Simulation summary

When the (010) V<sub>2</sub>Ti<sub>2</sub>O<sub>7</sub> surface (P-1) (thickness t = 15.0 Å) is calculated with hybrid DFT (HSE06) (remark: doubtful: the cells may be in different spin or electronic states, so their differences needn't come from the stated change), the calculated electronic band gap is 1.94 eV.
When the (110) MoCr surface (Pm-3m) (thickness t = 10.5 Å) is calculated with HSE12s, the calculated electronic band gap is 0.00 eV.